DFT results

HSE06 predicts that GeSi5 [I-4m2] has a theoretical minimum direct band gap of 1.160 eV.

HISS gives Cu2SnS3 (dicopper tin trisulfide) [Imm2] (remark: doubtful) a theoretical minimum direct band gap of 1.156 eV.

evGW@r2SCAN gives SiGe2S6 [Fdd2] a theoretical minimum direct band gap of 4.708 eV.

r2SCAN gives rutile titanium(IV) oxide [P42/mnm] a theoretical minimum direct band gap of 2.220 eV. In experiments on it, the smallest direct gap is 3.2 eV (rutile).